Computed values

At the PBEsol on HSE06 geometries level, interstitial F in InGaZnO4 (P2/m) (Ga and Zn ordered in rows, charge +2, spin 3/2, about Cs symmetry, nucleus: Zn with 5 O at 1.95 to 2.24 Å, 4.98 Å from the atom with the most spin, mean of 2 alike) (remark: the isotropic part lacks core polarization) shows a ⁶⁷Zn Fermi contact parameter a of -5.71 MHz and a Zn-67 anisotropic HFCC A_dip (A∥ = A_iso + 2A_dip) of 1.13 MHz.

At the r²SCAN on HSE06 geometries level, the V_Zn–Al_Zn complex in wurtzite zinc oxide (charge +1, spin 1, about Cs symmetry, nucleus: Zn with 4 O at 1.94 to 2.00 Å, 2.0 Å from the atom with the most spin, mean of 2 alike, the higher in isotropic coupling's size of 2 such) (remark: the isotropic part lacks core polarization) shows a ⁶⁷Zn Fermi contact parameter a of -10.6 MHz and a Zn-67 anisotropic HFCC A_dip (A∥ = A_iso + 2A_dip) of -1.26 MHz.